Calculated properties

At the rev-vdW-DF2 level, SiHCl2 adsorbed on Co/Si-terminated CoSi(100) precovered with 4.3 PF3 per nm² (1.17 nm² cell) shows a q_Bader(ads) of -0.04 e, a change in surface work function after adsorption of 0.12 eV and a highest harmonic vibrational frequency of the adsorbate of 2174 cm-1.
According to r2SCAN+rVV10, W(NtBu)2(NMe2)2 adsorbed on Si(100)-(2×1), with one F on each dimer atom (coverage 0.42 per nm², intact) (remark: at best metastable, as a reacted form is lower in r2SCAN+rVV10) has a total Bader charge summed over the adsorbate atoms, net of nuclear charge of 0.15 e and a vacuum-level change caused by the adsorbate of -1.08 eV.
According to rev-vdW-DF2, HCOO adsorbed on Rh(111) precovered with 1.9 acac per nm² (1.57 nm² cell, acac: acetylacetonate) has a q_Bader(ads) of -0.55 e, a change in surface work function after adsorption of -0.06 eV and a highest harmonic vibrational frequency of the adsorbate of 2922 cm-1.
At the rev-vdW-DF2 level, the Al(CH3)2 adsorbate on the CoAl(110) slab with mixed Al–Co termination and a pre-existing adlayer of 3.3 CH2CHCH2 units per nm² (0.91 nm² cell) shows a q_Bader(ads) of 0.47 e, a change in surface work function after adsorption of 0.26 eV and a highest harmonic vibrational frequency of the adsorbate of 3038 cm-1.